Calculated properties

Within transition-state theory on rev-vdW-DF2//r2SCAN+rVV10, the etch step (*Ge)2(*GeCl)GeCl + H2O(g) → (*Ge)2(*GeCl)Ge(OH) + HCl(g) (H2O replacing Cl) on (100) germanium with a 2×1 dimer reconstruction and every dimer atom singly Cl-terminated (A_cell = 1.28 nm²) (remark: r2SCAN+rVV10 missed its lab check on barriers; the products lie above the transition state) is found to have a log10 of the rate of crossing the barrier in s⁻¹ (from the gas at 1 Torr, per free site, 25 °C) of -3.3, a log10 of the rate of crossing the barrier in s⁻¹ (from the gas at 1 Torr, per free site, 250 °C) of -1.1, a log10 of the rate of crossing the barrier in s⁻¹ (from the gas at 1 Torr, per free site, 600 °C) of 0.1, a log10 of the rate constant of crossing the barrier in s⁻¹ (from the adsorbed state, 25 °C) of -1.1, a log10 of the rate constant of crossing the barrier in s⁻¹ (from the adsorbed state, 250 °C) of 4.5 and a log10 of the rate constant of crossing the barrier in s⁻¹ (from the adsorbed state, 600 °C) of 7.4.
Within transition-state theory on RPBE//r2SCAN+rVV10, the etch step (*Si)2(*SiCl)SiCl + CF2(g) → (*Si)(*SiCl)SiCl-CF2-*Si (CF2 inserting into the Si-Si back bond) on (100) silicon with a 2×1 dimer reconstruction and every dimer atom singly Cl-terminated (A_cell = 1.18 nm²) (remark: r2SCAN+rVV10 missed its lab check on barriers) is found to have a log10 of the rate of crossing the barrier in s⁻¹ (from the gas at 1 Torr, per free site, 25 °C) of -20.8, a log10 of the rate of crossing the barrier in s⁻¹ (from the gas at 1 Torr, per free site, 250 °C) of -11.6 and a log10 of the rate of crossing the barrier in s⁻¹ (from the gas at 1 Torr, per free site, 600 °C) of -6.6.
Within transition-state theory on r2SCAN+rVV10, the reaction SiHCl3(g) → SiHCl2* + Cl* (dissociative adsorption; the two halves go to the two atoms of one dimer) at whichever two nearby dimer atoms give the lowest path (bare Ge and bare Ge) on otherwise bare Si(001)-2×1 surface with a full top layer of Ge atoms (in-plane supercell area 2.36 nm²) (remark: this method missed its lab check on barriers) is found to have a log10 of the rate of crossing the barrier in s⁻¹ (from the gas at 1 Torr, per free site, 400 °C) of 0.7, a log10 of the rate of crossing the barrier in s⁻¹ (from the gas at 1 Torr, per free site, 600 °C) of 0.8, a log10 of the rate of crossing the barrier in s⁻¹ (from the gas at 1 Torr, per free site, 800 °C) of 0.9, a log10 of the rate of crossing the barrier in s⁻¹ (from the gas at 1 Torr, per free site, 1000 °C) of 1.0, a log10 of the rate constant of crossing the barrier in s⁻¹ (from the adsorbed state, 400 °C) of 9.0 and a log10 of the rate constant of crossing the barrier in s⁻¹ (from the adsorbed state, 600 °C) of 9.6.
The reaction N-GaEt2* + NH3 → N-GaEt(NH2)* + C2H6 (co-reactant's ligand exchange; following N-H* + GaEt3 → N-GaEt2* + C2H6; the grafted Ga is bonded to one N and one NH2 of the surface) on β-Si3N4(0001) surface with 6.0 NH2/nm² and 6.0 NH/nm² (in-plane supercell area 1.50 nm²) was studied in transition-state theory on ωB97M-V//r2SCAN+rVV10 (remark: r2SCAN+rVV10 missed its lab check on barriers), where its log10 of the rate of crossing the barrier in s⁻¹ (from the gas at 1 Torr, per free site, 100 °C) equals -13.2, its log10 of the rate of crossing the barrier in s⁻¹ (from the gas at 1 Torr, per free site, 200 °C) equals -9.6, its log10 of the rate of crossing the barrier in s⁻¹ (from the gas at 1 Torr, per free site, 300 °C) equals -7.3, its log10 of the rate of crossing the barrier in s⁻¹ (from the gas at 1 Torr, per free site, 400 °C) equals -5.6, its log10 of the rate constant of crossing the barrier in s⁻¹ (from the adsorbed state, 100 °C) equals -8.3 and its log10 of the rate constant of crossing the barrier in s⁻¹ (from the adsorbed state, 200 °C) equals -3.7.
The etch step (*O)3Si(CH3) + H2O(g) → (*O)2Si(CH3)(OH) + *OH (H2O breaking the Si-O back bond) on a-SiO2 surface at a coverage of 4.1 Si-CH3 nm⁻² (reaction site: Si, initial bonds to O: 1.61, 1.64 and 1.66 Å, to C: 1.84 Å, bond broken: 1.66 Å, cell area: 1.45 nm²) was studied in transition-state theory on r2SCAN+rVV10 (remark: this method missed its lab check on barriers; may include the release of crowding strain; one patch of a glass that a learned potential made; one site of one small amorphous model), where its log10 of the rate of crossing the barrier in s⁻¹ (from the gas at 1 Torr, per free site, 25 °C) equals -16.2, its log10 of the rate of crossing the barrier in s⁻¹ (from the gas at 1 Torr, per free site, 250 °C) equals -8.2, its log10 of the rate of crossing the barrier in s⁻¹ (from the gas at 1 Torr, per free site, 600 °C) equals -3.8, its log10 of the rate constant of crossing the barrier in s⁻¹ (from the adsorbed state, 25 °C) equals -12.8, its log10 of the rate constant of crossing the barrier in s⁻¹ (from the adsorbed state, 250 °C) equals -2.4 and its log10 of the rate constant of crossing the barrier in s⁻¹ (from the adsorbed state, 600 °C) equals 3.2.
The etch step NF3(g) → 2 F (each on 3 Co) + NF (on 3 Co) (NF3 breaking its N-F bond) on uncovered Co(0001) surface (0.84 nm² slab cell) was studied in transition-state theory on r2SCAN+rVV10 (remark: not checked against measurements), where its log10 of the rate of crossing the barrier in s⁻¹ (from the gas at 1 Torr, per free site, 600 °C) equals 4.2.
Within transition-state theory on HSE06-D3(BJ)//r2SCAN+rVV10, the reaction SiH2Cl2(g) → SiHCl2* + H* (dissociative adsorption) at the two atoms of one dimer (bare Si and bare Si) on clean Si0.75Ge0.25(001)-2×1 (2.41 nm² cell) (remark: r2SCAN+rVV10 missed its lab check on barriers; one random arrangement of the alloy) is found to have a log10 of the rate of crossing the barrier in s⁻¹ (from the gas at 1 Torr, per free site, 400 °C) of 3.5, a log10 of the rate of crossing the barrier in s⁻¹ (from the gas at 1 Torr, per free site, 600 °C) of 3.0, a log10 of the rate of crossing the barrier in s⁻¹ (from the gas at 1 Torr, per free site, 800 °C) of 2.8, a log10 of the rate of crossing the barrier in s⁻¹ (from the gas at 1 Torr, per free site, 1000 °C) of 2.6, a log10 of the rate constant of crossing the barrier in s⁻¹ (from the adsorbed state, 400 °C) of 9.9 and a log10 of the rate constant of crossing the barrier in s⁻¹ (from the adsorbed state, 600 °C) of 10.2.
The reaction H2(g) + Cl* → H* + HCl(g) (exchange with a surface group; the two bonds swap partners) at a surface C atom at a step's edge on stepped (0001) surface of 4H-SiC (bilayer step height), all other surface sites capped by H (H on an adjacent C, 2.62 nm² surface cell) was studied in transition-state theory on HSE06-D3(BJ)//r2SCAN+rVV10 (remark: not checked against measurements; other bonds change too), where its log10 of the rate of crossing the barrier in s⁻¹ (from the gas at 1 Torr, per free site, 1100 °C) equals -4.9, its log10 of the rate of crossing the barrier in s⁻¹ (from the gas at 1 Torr, per free site, 1350 °C) equals -3.3 and its log10 of the rate of crossing the barrier in s⁻¹ (from the gas at 1 Torr, per free site, 1600 °C) equals -2.1.
The reaction C-H* + HfCl4 → C-HfCl3* + HCl (ligand exchange on a hydrogen-ended surface) on diamond(111), with one H on each top C atom (0.88 nm² cell) was studied in transition-state theory on rev-vdW-DF2//r2SCAN+rVV10 (remark: not checked against measurements), where its log10 of the rate of crossing the barrier in s⁻¹ (from the gas at 1 Torr, per free site, 100 °C) equals -42.8, its log10 of the rate of crossing the barrier in s⁻¹ (from the gas at 1 Torr, per free site, 200 °C) equals -33.6, its log10 of the rate of crossing the barrier in s⁻¹ (from the gas at 1 Torr, per free site, 300 °C) equals -27.5, its log10 of the rate of crossing the barrier in s⁻¹ (from the gas at 1 Torr, per free site, 400 °C) equals -23.3, its log10 of the rate constant of crossing the barrier in s⁻¹ (from the adsorbed state, 100 °C) equals -35.2 and its log10 of the rate constant of crossing the barrier in s⁻¹ (from the adsorbed state, 200 °C) equals -25.2.
The ligand transfer Cl* + Al(CH3)3 → CH3* + AlCl(CH3)2, which hands CH3 to a top Cu atom (originally bonded to 4 Cl) on (001) surface of CuCl2 (1.67 nm² slab cell) was studied in transition-state theory on rev-vdW-DF2//r2SCAN+rVV10 (remark: r2SCAN+rVV10 missed its lab check on barriers; a higher saddle may lie on the way; a lower magnetic state may exist; a lower path may exist; a spin crossing wasn't calculated; its electronic state is in doubt), where its log10 of the rate of crossing the barrier in s⁻¹ (from the gas at 1 Torr, per free site, 150 °C) equals -0.8, its log10 of the rate of crossing the barrier in s⁻¹ (from the gas at 1 Torr, per free site, 250 °C) equals -0.5, its log10 of the rate of crossing the barrier in s⁻¹ (from the gas at 1 Torr, per free site, 350 °C) equals -0.3, its log10 of the rate constant of crossing the barrier in s⁻¹ (from the adsorbed state, 150 °C) equals 5.0, its log10 of the rate constant of crossing the barrier in s⁻¹ (from the adsorbed state, 250 °C) equals 6.4 and its log10 of the rate constant of crossing the barrier in s⁻¹ (from the adsorbed state, 350 °C) equals 7.3.
The reaction O-Zr(NMe2)3* + H2O → O-Zr(NMe2)2(OH)* + HNMe2 (co-reactant's ligand exchange; following O-H* + Zr(NMe2)4 → O-Zr(NMe2)3* + HNMe2; the grafted Zr is bonded to two O of the surface) on hydroxylated m-ZrO2(-111) (4.5 bridging OH nm⁻²) (in-plane supercell area 1.33 nm²) was studied in transition-state theory on ωB97M-V//r2SCAN+rVV10 (remark: r2SCAN+rVV10 missed its lab check on barriers; a higher saddle may lie on the way; the barrier may be largely the molecule's release from another site), where its log10 of the rate of crossing the barrier in s⁻¹ (from the gas at 1 Torr, per free site, 300 °C) equals 0.8, its log10 of the rate of crossing the barrier in s⁻¹ (from the gas at 1 Torr, per free site, 400 °C) equals 0.9, its log10 of the rate constant of crossing the barrier in s⁻¹ (from the adsorbed state, 100 °C) equals -4.4, its log10 of the rate constant of crossing the barrier in s⁻¹ (from the adsorbed state, 200 °C) equals -0.8, its log10 of the rate constant of crossing the barrier in s⁻¹ (from the adsorbed state, 300 °C) equals 1.5 and its log10 of the rate constant of crossing the barrier in s⁻¹ (from the adsorbed state, 400 °C) equals 3.1.
The reaction Si2H6(g) → SiH3* + SiH3* (dissociative adsorption) at the two atoms of one dimer (bare Si and bare Si) on Si(001) 2×1 surface, H-terminated away from the reaction site, with one Sb atom in the nearest top-layer site of the same kind not bonded to the reaction site (bare Sb (no H), cell area 2.36 nm²) was studied in transition-state theory on HSE06-D3(BJ)//r2SCAN+rVV10 (remark: r2SCAN+rVV10 missed its lab check on barriers), where its log10 of the rate of crossing the barrier in s⁻¹ (from the gas at 1 Torr, per free site, 400 °C) equals 2.5, its log10 of the rate of crossing the barrier in s⁻¹ (from the gas at 1 Torr, per free site, 600 °C) equals 2.5, its log10 of the rate of crossing the barrier in s⁻¹ (from the gas at 1 Torr, per free site, 800 °C) equals 2.5, its log10 of the rate of crossing the barrier in s⁻¹ (from the gas at 1 Torr, per free site, 1000 °C) equals 2.5, its log10 of the rate constant of crossing the barrier in s⁻¹ (from the adsorbed state, 400 °C) equals 8.7 and its log10 of the rate constant of crossing the barrier in s⁻¹ (from the adsorbed state, 600 °C) equals 9.7.
Within transition-state theory on RPBE//r2SCAN+rVV10, the reaction O-AlMe2* + H2O → O-AlMe(OH)* + CH4 (co-reactant's ligand exchange; following O-H* + AlMe3 → O-AlMe2* + CH4; the grafted Al is bonded to one O and one OH of the surface) on α-phase Al2O3(0001) surface after hydroxylation, with an areal density of bridging OH of 15.3 nm⁻² (in-plane supercell area 1.37 nm²) (remark: r2SCAN+rVV10 missed its lab check on barriers) is found to have a log10 of the rate of crossing the barrier in s⁻¹ (from the gas at 1 Torr, per free site, 100 °C) of -4.6, a log10 of the rate of crossing the barrier in s⁻¹ (from the gas at 1 Torr, per free site, 200 °C) of -3.4, a log10 of the rate of crossing the barrier in s⁻¹ (from the gas at 1 Torr, per free site, 300 °C) of -2.5, a log10 of the rate of crossing the barrier in s⁻¹ (from the gas at 1 Torr, per free site, 400 °C) of -1.9, a log10 of the rate constant of crossing the barrier in s⁻¹ (from the adsorbed state, 100 °C) of 2.8 and a log10 of the rate constant of crossing the barrier in s⁻¹ (from the adsorbed state, 200 °C) of 4.7.
The ligand transfer F* + SiCl4 → Cl* + SiFCl3, which hands Cl to a top In atom (originally bonded to 6 F) on (01-12) surface of InF3 (1.17 nm² slab cell) was studied in transition-state theory on rev-vdW-DF2//r2SCAN+rVV10 (remark: r2SCAN+rVV10 missed its lab check on barriers), where its log10 of the rate of crossing the barrier in s⁻¹ (from the gas at 1 Torr, per free site, 150 °C) equals 0.4, its log10 of the rate of crossing the barrier in s⁻¹ (from the gas at 1 Torr, per free site, 250 °C) equals 0.6, its log10 of the rate of crossing the barrier in s⁻¹ (from the gas at 1 Torr, per free site, 350 °C) equals 0.7, its log10 of the rate constant of crossing the barrier in s⁻¹ (from the adsorbed state, 150 °C) equals 8.1, its log10 of the rate constant of crossing the barrier in s⁻¹ (from the adsorbed state, 250 °C) equals 8.9 and its log10 of the rate constant of crossing the barrier in s⁻¹ (from the adsorbed state, 350 °C) equals 9.4.
The ligand transfer F* + Zn(CH3)2 → CH3* + ZnF(CH3), which hands CH3 to a top Hf atom (originally bonded to 5 F and 3 O) on surface-fluorinated monoclinic HfO2(-111) (F coverage: 18.3 atoms/nm²) (1.31 nm² slab cell) was studied in transition-state theory on rev-vdW-DF2//r2SCAN+rVV10 (remark: r2SCAN+rVV10 missed its lab check on barriers; a lower path may exist; the products lie above the transition state; the starting site has a lower form; the surface is metastable, as it has a lower form), where its log10 of the rate of crossing the barrier in s⁻¹ (from the gas at 1 Torr, per free site, 150 °C) equals -6.6, its log10 of the rate of crossing the barrier in s⁻¹ (from the gas at 1 Torr, per free site, 250 °C) equals -5.2, its log10 of the rate of crossing the barrier in s⁻¹ (from the gas at 1 Torr, per free site, 350 °C) equals -4.1, its log10 of the rate constant of crossing the barrier in s⁻¹ (from the adsorbed state, 150 °C) equals 1.1, its log10 of the rate constant of crossing the barrier in s⁻¹ (from the adsorbed state, 250 °C) equals 3.1 and its log10 of the rate constant of crossing the barrier in s⁻¹ (from the adsorbed state, 350 °C) equals 4.5.
The reaction AsH3(g) → AsH2* + H* (dissociative adsorption) at the two atoms of one dimer (bare As and bare As) on clean GaAs(001)(2×4)-β2 (outermost-layer dimer, 2.55 nm² slab cell) was studied in transition-state theory on RPBE//r2SCAN+rVV10 (remark: r2SCAN+rVV10 missed its lab check on barriers; a higher saddle may lie on the way), where its log10 of the rate of crossing the barrier in s⁻¹ (from the gas at 1 Torr, per free site, 400 °C) equals -10.8, its log10 of the rate of crossing the barrier in s⁻¹ (from the gas at 1 Torr, per free site, 550 °C) equals -8.1 and its log10 of the rate of crossing the barrier in s⁻¹ (from the gas at 1 Torr, per free site, 700 °C) equals -6.2.